First-principles data

We ran a collision-limit estimate on CCSD(T)//PBE0-D3(BJ) on the gas-phase reaction Pt(CO)3(NH3) → Pt(CO)2(NH3) + CO (remark: not checked against measurements) and found that its upper limit of log10 k∞ (k∞ in s⁻¹) at 200 °C is 12.6.

When the carbon–nitrogen complex (C_Al–N_O) in corundum (aluminium oxide) (charge +1, spin 1/2, about C1 symmetry, nucleus: Al with 5 O at 1.76 to 2.06 Å and 1 N at 2.13 Å, 2.13 Å from the atom with the most spin) is calculated with DD-PBE0 on HSE06 geometries (remark: this charge is never the stable one; the isotropic part lacks core polarization), the isotropic hyperfine parameter a for ²⁷Al is -11.1 MHz and the ²⁷Al dipolar hyperfine coupling b (A_∥ = a_iso + 2b) is 0.58 MHz.

When an ordered monolayer of the thiol C11H24OS (R-SH → RS* + ½ H2, R = 11-hydroxyundecyl) on clean Mo(110) is calculated with r2SCAN+rVV10 on rev-vdW-DF2 geometries (remark: not checked against measurements; a small difference, which magnifies errors), the incremental reaction energy per added molecule (3.58 → 4.09 nm⁻², negative if exothermic) is -3.0 eV and the incremental reaction energy per added molecule (4.09 → 4.77 nm⁻², negative if exothermic) is -3.5 eV.

When AgAlLi2 in #216 ((110) surface orientation, [1-10] transport direction, no grain boundaries, purely diffuse surface scattering) is calculated with r2SCAN + a Boltzmann size-effect model (remark: not checked against measurements; its bulk resistivity comes from a calculation that missed its lab check), the resistivity at 295 K for a film thickness of 5 nm is 13.1 μΩ·cm, the resistivity at 295 K for a film thickness of 10 nm is 10.2 μΩ·cm and the resistivity at 295 K for a film thickness of 20 nm is 8.41 μΩ·cm.

We ran transition-state theory on ωB97M-V//r2SCAN+rVV10 on ZrCl4 adsorbed on OH-terminated amorphous HfO2 (6.7 OH nm⁻²) (slab cell with a surface area of 1.19 nm²) (remark: not checked against measurements; includes a surface proton's move; one patch of a glass that a learned potential made) and found that its k_B T² d ln k_des/dT for molecular desorption at 250 °C is 2.73 eV, its decadic logarithm of the molecular desorption rate constant in s⁻¹ at 150 °C is -13.6, its decadic logarithm of the molecular desorption rate constant in s⁻¹ at 250 °C is -7.4, its decadic logarithm of the molecular desorption rate constant in s⁻¹ at 350 °C is -3.2 and its decadic logarithm of the molecular desorption rate constant in s⁻¹ at 450 °C is -0.2.

When an O atom (bonded to 3 In; to 3 In and 1 Ga without the defect; 1.62 Å from the defect) at interstitial H (charge -1; as a hydroxyl; nearest metals Ga at 2.5 Å, In at 2.6 Å, In at 2.8 Å, In at 2.9 Å and In at 3.0 Å) in amorphous In-Ga-O with In:Ga = 1:1 is calculated with r2SCAN (remark: not checked against measurements; a learned potential made the glass; metals trap two of the electrons, and in HSE06 such forms are almost never as stable as charge +1; includes a lasting rearrangement of the glass; without the cell's charged background, about 0.2 eV higher per unit of positive charge; with the core hole its sign may differ), the initial-state ΔBE(O 1s) vs. the O mean in the defect-free film is -0.40 eV and the initial-state contribution to the O 1s binding energy shift, referenced to the same atom with no defect present is -1.20 eV.

When the reaction Hf(NMe2)4 → Hf(NMe2)3* + NMe2* (Hf(NMe2)4 = tetrakis(dimethylamido)hafnium) at a full inhibitor layer of isopropanol (bound by iPrOH → C3H7O* + ½ H2; 4.0 per nm²) on clean W(110) (slab cell with a surface area of 1.48 nm²) is calculated with optB88-vdW//r2SCAN+rVV10 (remark: not checked against measurements), the reaction energy to the adsorbed products, relative to the separated reactants is 1.45 eV.

We ran r2SCAN + SOC on RhTaTe4 in #31 (relaxed using the r2SCAN functional, a the shortest axis and c the longest) (remark: without dispersion, so weakly bound layers or chains may lie too far apart; its Fermi surface is small, so slight doping could change this greatly) and found that its ballistic-limit conductance per cross-sectional area, current crossing the (001) plane is 0.0165 ×10¹⁵ S/m², its ballistic-limit conductance per cross-sectional area, current crossing the (100) plane is 0.0437 ×10¹⁵ S/m², its ballistic-limit conductance per cross-sectional area, current crossing the (010) plane is 0.0121 ×10¹⁵ S/m², its ballistic-limit conductance per cross-sectional area, current crossing the (110) plane is 0.0421 ×10¹⁵ S/m², its ballistic-limit conductance per cross-sectional area, current crossing the (101) plane is 0.0426 ×10¹⁵ S/m² and its ballistic-limit conductance per cross-sectional area, current crossing the (011) plane is 0.0148 ×10¹⁵ S/m².

We ran HSE06 ΔSCF on r2SCAN+rVV10 geometries on a surface N atom (bonded to 2 Si, and to In of the adsorbate; 1.5 Å below the adsorbate-free surface's top heavy atom) beside the adsorbed product of the step N-InMe2* + NH3 → N-InMe(NH2)* + CH4 (earlier: InMe3 binds at N-H and loses Me as CH4) on β-Si3N4(0001) with 6.0 NH2 and 6.0 NH per nm² (coverage 0.67 per nm²) (remark: its lab check passed, but had no case like this; the product may have lower forms) and found that its N 1s core ionization energy (relative to the vacuum level of the surface with no adsorbate, calibrated using one experimental peak) is 399.85 eV and its XPS chemical shift of N 1s from the substrate component is -0.58 eV.

When an O atom (neighbours Ga at 1.90 Å (which has 5 O), Ga at 1.91 Å (5 O), Ga at 1.92 Å (4 O), Ga at 2.35 Å (6 O); 2.89 Å from the defect) at an O vacancy (charge +1; the missing O was bonded to 3 Ga; nearest metals Ga at 1.7 Å, Ga at 1.9 Å, Ga at 2.0 Å, Ga at 3.1 Å and Ga at 3.4 Å) in amorphous Ga2O3 is calculated with HSE06 on r2SCAN geometries (remark: a learned potential made the glass; this form is never the stable one in HSE06), the s-orbital spin population in the atom's PAW sphere is 0.005 electrons and the p-orbital spin population in the atom's PAW sphere is 0.047 electrons.

We ran DLPNO-CCSD(T)/CBS//B3LYP-D4 plus ωB97M-V/SMD solvation on Si–F bond cleavage in Si(OH)2F-F by OH⁻ in aqueous solution (plus 3 explicit H2O, etchant conc. 1 M, proceeding associatively) (remark: this method missed its lab check) and found that its reactant-complex free energy at 25 °C, referenced to the free reactants is -34.9 kJ/mol, its Gibbs free energy of the first transition state (Si-O bond formation and H transfer) relative to the separated reactants at 25 °C is 23.6 kJ/mol, its Gibbs free energy of the intermediate (adduct) relative to the separated reactants at 25 °C is -56.3 kJ/mol, its ΔG of TS2 vs. separated reactants (Si–F cleavage, 25 °C) is -31.9 kJ/mol and its Gibbs energy ΔG of the post-reactive complex relative to the reactants at infinite separation (25 °C) is -46.6 kJ/mol.

We ran scalar-relativistic r2SCAN on a neutral N atom interacting with a neutral Cr atom in vacuum (most stable electronic state found within the spin-unrestricted approach) and found that its net number of unpaired electrons at 0.35 Å is 1, its net number of unpaired electrons at 0.4 Å is 1, its net number of unpaired electrons at 0.45 Å is 1, its net number of unpaired electrons at 0.5 Å is 1, its net number of unpaired electrons at 0.6 Å is 3 and its net number of unpaired electrons at 0.7 Å is 3.

We ran scalar-relativistic Hartree-Fock on a neutral Ni atom interacting with a neutral Ga atom in vacuum (state: lowest found, energy reference: free atoms) (remark: not checked against measurements) and found that its pair potential V(r) at r = 1.2 Å is 39.17 eV, its pair potential V(r) at r = 1.3 Å is 25.66 eV, its pair potential V(r) at r = 1.4 Å is 16.87 eV, its pair potential V(r) at r = 1.5 Å is 11.27 eV, its pair potential V(r) at r = 1.6 Å is 7.700 eV and its pair potential V(r) at r = 1.8 Å is 3.906 eV.

When the aqueous cleavage of the Si-O bond of Si(OH)2-O in the ring Si(OH)2O(SiH2O) (a cluster model of strained SiO2) by water (model with 3 extra explicit waters, reacting associatively in pure water) is calculated with DLPNO-CCSD(T)/CBS//B3LYP-D4 plus ωB97M-V/SMD solvation (remark: this method missed its lab check; the change with temperature is unreliable), the log10 of the per-bond transition state theory rate in s⁻¹ at 80 °C in pure H2O is 5.5 and the log10 of the per-bond transition state theory rate in s⁻¹ at 160 °C in pure H2O is 5.1.

We ran r2SCAN-D4//ωB97X-D3(BJ) on the gas-phase dissociative ionization e⁻ + TaCpCl4 → TaCl4⁺ + Cp + 2 e⁻ (remark: not checked against measurements) and found that its E_th (thermochemical, 0 K) is 9.76 eV.

We ran PBE0-D3(BJ)/SMD//B3LYP-D4 with 12 explicit outer waters on the ionization of aqueous C6H8O7 to C6H7O7⁻ and H⁺ (ligand, in any protonation state: citrate) (remark: the method's mean absolute error on like measurements is 1.6 log units) and found that its −log K_a at 25 °C is 1.9.

We ran ωB97M(2)//PBE0-D3(BJ) on the gas-phase reaction SiFCl3 → SiFCl2 + Cl and found that its enthalpy of bond dissociation at 298 K is 470.2 kJ/mol.

We ran optB88-vdW//r2SCAN+rVV10 on the reaction Ru(dmbd)(CO)3 → Ru(dmbd)(CO)2* + CO* (Ru(dmbd)(CO)3 = tricarbonyl(2,3-dimethylbutadiene)ruthenium) at a full inhibitor layer of acetic acid (bound by AcOH → C2H3O2* + ½ H2; 6.7 per nm²) on clean Cu(111) (slab cell with a surface area of 1.48 nm²) (remark: not checked against measurements; a higher saddle may lie on the way; a surface atom is drawn up, over an unknown barrier; from a constrained structure, not a true saddle) and found that its TS energy relative to separated reactants is 1.38 eV and its ΔE‡ (from the adsorbed state) is 1.95 eV.

When substitutional lithium on the tin site in rutile stannic oxide in #136 is calculated with DD-RSH-CAM, the FWHM at 300 K of the luminescence from hole capture by a centre of charge -2 is 0.71 eV.

When a Cl atom (in ClMoO2; bonded to Mo) of the adsorbed product of the step Si-H* + MoO2Cl2 → Si-MoO2Cl* + HCl on Si(100)-(2×1), with one H on each dimer atom (coverage 0.85 per nm²) is calculated with HSE06 ΔSCF on r2SCAN+rVV10 geometries (remark: its lab check passed, but had no case like this; the product may have lower forms; less sure, as electrons probably drifted into a level that the hole pulls down), the Cl 2p3/2 core ionization energy (relative to the vacuum level of the surface with no adsorbate, calibrated using one experimental peak) is 204.07 eV.

We ran r2SCAN-D4//PBE0-D3(BJ) on the gas-phase reaction SiH3(hmds) → SiH2 + SiMe3(NHSiMe3) (hmds: bis(trimethylsilyl)amido) (remark: not checked against measurements) and found that its molar enthalpy of reaction, Δ_rH_m, at 298 K is 295.3 kJ/mol.

When gaseous Ru(OH)2F4 is calculated with PW6B95-D3(BJ)//ωB97X-D3(BJ) (remark: the singlet is spin-contaminated, so the true gap may be twice this; spin-contaminated), the E(singlet) − E(triplet) is 10.8 kJ/mol.

When an In atom (bonded to 5 O; 3.42 Å from the defect) at an O vacancy (charge +2; the missing O was bonded to 1 In, 1 Ga and 1 Zn; nearest metals Zn at 2.2 Å, Ga at 2.5 Å, In at 2.7 Å, Ga at 3.2 Å and In at 3.4 Å) in amorphous InGaZnO4 (cooled at 3 K/ps) is calculated with LAK on r2SCAN geometries (remark: such values missed their lab check, which had only other elements; a learned potential made the glass), the nuclear quadrupole interaction constant C_Q(¹¹⁵In) is -123 MHz.

We ran ωB97M-V//ωB97X-D3(BJ) on the gas-phase dissociative electron attachment e⁻ + Zr(OMe)3 → Zr(OMe)2⁻ + OCH3 (remark: not checked against measurements) and found that its E_th (thermochemical, 0 K) is 4.45 eV.

When a Hf atom (in C12H33HfN4; bonded to 4 N, and to 2 O of the surface) of reacted Hf(NEtMe)4 (turned into C12H33HfN4 (with H from the slab, on O and Zr)) on hydroxylated (-111) surface of monoclinic ZrO2 with 4.5 bridging OH groups per nm² (adsorption density 0.75 nm⁻²) is calculated with r2SCAN ΔSCF on r2SCAN+rVV10 geometries (remark: not checked against measurements; other products may be lower; less sure for a transition metal in a compound), the ΔBE(Hf 4f7/2) vs. Hf bonded to 4 N in Hf(NEtMe)4(g) is 0.56 eV, the initial-state part of the Hf 4f7/2 shift (relative to Hf bonded to 4 N in gaseous Hf(NEtMe)4) is 1.48 eV and the final-state (screening) part of the Hf 4f7/2 shift (relative to Hf bonded to 4 N in gaseous Hf(NEtMe)4) is -0.92 eV.

We ran ωB97M-V//ωB97X-D3(BJ) on the gas-phase dissociation nPrCOOH⁺ (rearranged) → CH3CH2CH2CO⁺ + OH (parent molecule: butyric acid) (remark: not checked against measurements) and found that its ΔE of dissociation at 0 K is 1.92 eV.

We ran r2SCAN on an O atom (bonded to 1 In and 2 Ga; 3.35 Å from the defect) at interstitial H (charge +1; as a hydroxyl; nearest metals Ga at 2.3 Å, Zn at 2.6 Å, Ga at 2.9 Å, In at 3.1 Å and Ga at 3.2 Å) in amorphous In-Ga-Zn-O (In:Ga:Zn = 2:2:1) (remark: such values missed their lab check; a learned potential made the glass; includes a lasting rearrangement of the glass) and found that its NQCC C_Q for ¹⁷O is 5.92 MHz and its EFG asymmetry parameter η is 0.59.

When the reaction Ru(tmm)(CO)3* → Ru(CO)3* + tmm* on Ru/Si-terminated CsCl-type RuSi(110) (tmm: trimethylenemethane) is calculated with optB88-vdW//rev-vdW-DF2 (remark: the same calculation in rev-vdW-DF2 missed its lab check; the saddle is mainly another motion than the bond's breaking), the activation energy from the adsorbed reactant is 1.49 eV and the transition-state energy relative to the gas-phase reactant is 0.93 eV.

We ran a collision-limit estimate on PBE0-D3(BJ) on the gas-phase reaction [Pb(OMe)2]2 → 2 Pb(OMe)2 (remark: not checked against measurements) and found that its upper limit of log10 k∞ (k∞ in s⁻¹) at 200 °C is 1.2, its upper limit of log10 k∞ (k∞ in s⁻¹) at 300 °C is 4.5 and its upper limit of log10 k∞ (k∞ in s⁻¹) at 400 °C is 6.7.

We ran HSE06 ΔSCF on r2SCAN geometries on an O atom (of a hydroxyl; neighbours Ga at 1.89 Å (which has 4 O), In at 2.13 Å (5 O); H at 0.977 Å; 0.98 Å from the defect) at interstitial H (charge -1; as a hydroxyl; nearest metals Ga at 2.4 Å, In at 2.6 Å, In at 2.7 Å, Zn at 3.3 Å and In at 3.6 Å) in amorphous In-Ga-Zn-O (In:Ga:Zn = 3:1:2) (remark: a learned potential made the glass; it may ionize in a larger cell; metals trap two of the electrons, and in HSE06 such forms are almost never as stable as charge +1; without the cell's charged background, about 0.2 eV higher per unit of positive charge) and found that its O 1s core-level binding energy shift relative to the O average in the defect-free film is 1.56 eV.

When a Zn atom (bonded to 4 O; 3.46 Å from the defect) at an O vacancy (charge +2; the missing O was bonded to 2 In and 1 Zn; nearest metals Zn at 2.1 Å, In at 2.2 Å, In at 2.3 Å, In at 3.3 Å and Zn at 3.5 Å) in amorphous In-Ga-Zn-O (In:Ga:Zn = 2:1:3) is calculated with HSE06 on r2SCAN geometries (remark: such values missed their lab check; a learned potential made the glass), the QCC C_Q for Zn-67 is -14.7 MHz.

We ran PBEsol on r2SCAN+rVV10 geometries on perovskite NdLuO3 (stress-free, space group Pnma, pseudocubic axes a ≤ b ≤ c) (remark: this method missed its lab check) and found that its ion-clamped dielectric constant in the a direction is 4.66, its ε^∞_bb is 4.66 and its ε_∞ (E ∥ c) is 4.38.